CdGeO2 (P4mm) / rev-vdW-DF2 (remark: without LO-TO splitting) / highest phonon wavenumber at q = 0 (without LO–TO splitting) 454 cm^-1
BaPbSn2O6 (Pmm2), -1% biaxial strain in the (100) plane / DFT-PBE / average volume per atom 14 Å³ per atom
Sb2S3, nanosheet, +1.6% uniaxial strain along a shortest lattice vector, other dimensions held / SCAN / calculated E_gap 0.8 eV
CaFeCoSb2 (I-4m2) / DFT-PBEsol (remark: not the ground state) / density of states N(E) averaged over approximately E_F ± 0.2 eV 0.954 states/eV per atom / spin polarisation near the Fermi level -20.72 % / highest spin moment of any atom 1.842 Bohr magnetons
ordered ZnS0.5Se0.5 (P3m1), -1% uniaxial strain along [11-20] / Stillinger-Weber (force field) / energy difference ΔE with respect to the unstrained lattice 0.605 meV atom⁻¹ / σ_uniaxial (tensile > 0) -0.919 GPa
InGaAl2O6 (R3), +1.6% uniaxial strain along [0001], other dimensions held / DFT-PBE / average distance from each atom to its closest neighbor 1.937 Å / smallest first-neighbour distance of gallium 1.956 Å / longest Ga–neighbour distance in the first coordination sphere 2.205 Å
In3BN4 (P3m1) / DFT-r2SCAN / calculated direct gap E_g,dir 0.393 eV
Zn2SeTe (P3m1) / DFT-PBEsol / reciprocal of the direction-averaged inverse hole effective mass 0.203 mₑ / G_Hill 25.13 GPa / Young's modulus (Voigt–Reuss–Hill average) 65.60 GPa / E − E(P-4m2) 9.56 meV atom⁻¹ / ν_VRH 0.305
TiZrS4 (P-3m1), +1.2% biaxial strain in the (0001) plane / PBE+D3(BJ) / average volume per atom 20 Å³ per atom
WO3 (P4/nmm) / DFT-PBE / bulk elastic modulus 164 GPa [observed: WO3 (P21/c): bulk modulus 27 GPa]
AuCuSnBi (P3m1) / PET-MAD-S 1.6 (machine-learned potential) / lowest q = 0 optical phonon frequency ν_opt (minus sign if imaginary) 69.05 cm^-1
Cd (I4/mmm) / PET-OMat-S (machine-learned potential) / elastic stiffness constant C11 32.06 GPa / elastic stiffness constant C12 35.77 GPa / elastic stiffness constant C13 28.20 GPa / elastic stiffness constant C33 84.75 GPa / elastic stiffness constant C44 17.18 GPa